Calculated properties

Task: estimate the HSE06 + Boltzmann transport with a constant relaxation time result for RbIn4 in I4/mmm (r2SCAN-relaxed structure) (remark: the same calculation in r2SCAN missed its lab check on Hall coefficients for a constant mean free path; a component's sign depends on the scattering that is assumed; so anisotropic that a polycrystal's value can lie far from the mean).
Answer: ordinary RH (B ∥ a, B → 0, 295 K) -2.09 ×10⁻¹⁰ m³/C, ordinary weak-field Hall coefficient at 295 K with the field along the c axis (negative for electron-like carriers) 2.32 ×10⁻¹⁰ m³/C and ordinary RH at 295 K (low-field limit, directional average, negative if electron-like) -0.617 ×10⁻¹⁰ m³/C

Task: estimate the DLPNO-CCSD(T)/CBS//B3LYP-D4 plus ωB97M-V/SMD solvation with no outer waters result for the reaction of [Ti(OH)4(H2O)2] with HF in water to give [TiF(OH)3(H2O)2] and H2O (remark: not checked against measurements, and ωB97M-V/SMD's mean absolute error on binding constants is 8.1 log units).
Answer: decadic logarithm of Keq at 25 °C 11.3

Task: estimate the DFT-r2SCAN result for Va_Al in Al3Ni in Pnma (remark: this method missed its lab check on diffusion in compounds).
Answer: effective formation energy at 300 °C and exact stoichiometry 1.50 eV

Task: estimate the DFT-r2SCAN result for an O atom (bonded to 2 In and 1 Ga; 3.19 Å from the defect) at interstitial H (charge -1; as H on metal; nearest metals In at 1.7 Å, In at 3.0 Å, Ga at 3.2 Å, In at 3.3 Å and Zn at 3.6 Å) in low-density amorphous structure of InGaZnO4 at 4.75 grams per cubic centimetre (remark: not checked against measurements; a learned potential made the glass; usually not the lowest form at this charge; without the cell's charged background, about 0.2 eV higher per unit of positive charge; with the core hole its sign may differ).
Answer: ΔEB(O 1s, initial state) with respect to the pristine-film O average 0.32 eV and O 1s BE shift (initial state only, same atom, defective minus pristine) -0.14 eV

Q: What does optB88-vdW//rev-vdW-DF2 give for N2H4* decomposition to 2 NH2* on the (110) surface of molybdenum already carrying 1.7 cyclopentadienyl (Cp) groups per square nanometer (1.75 nm² of surface per periodic cell) (remark: the same calculation in rev-vdW-DF2 missed its lab check on clean surfaces' barriers)?
A: The Ea from the adsorbed reactant is 0.19 eV and the reverse barrier height, Eb,rev, from products at infinite separation on the surface is 3.02 eV.

Task: estimate the LDA on r²SCAN geometries result for slip by 1/6[11-2] on (111) in AlSb in F-43m (in the glide set, with 2×10²⁰ free holes per cm³) (remark: not checked against measurements).
Answer: unstable stacking fault energy γ_usf with relaxation only normal to the slip plane 1047 mJ/m² and γ-surface energy at the full slip vector, atoms relaxed only perpendicular to the slip plane 20.9 mJ/m²

Q: What does PBEsol on HSE06 geometries give for N_Si in zinc-blende Si0.5Ge0.5 in F-43m (an ordered alloy, charge 0, spin 1/2, about Td symmetry, nucleus: Ge with 4 Si at 2.40 Å, 5.71 Å from the atom with the most spin, mean of 12 alike) (remark: the isotropic part lacks core polarization)?
A: The a_iso(⁷³Ge) is -1.62 MHz and the b(⁷³Ge) (hyperfine tensor with A∥ = a + 2b) is -0.01 MHz.

Task: estimate the rev-vdW-DF2 result for an adlayer of CHC on Si-terminated Mo5Si3(110) (1.01 nm² cell).
Answer: work function of the adsorbate-covered surface at 1.0 per nm² 4.71 eV, mean atoms-in-molecules (Bader) net charge per adsorbate at 1.0 per square nanometre -1.29 e, work function of the adsorbate-covered surface at 3.0 per nm² 4.36 eV, mean atoms-in-molecules (Bader) net charge per adsorbate at 3.0 per square nanometre -1.11 e, work function of the adsorbate-covered surface at 4.0 per nm² 4.18 eV and mean atoms-in-molecules (Bader) net charge per adsorbate at 4.0 per square nanometre -1.18 e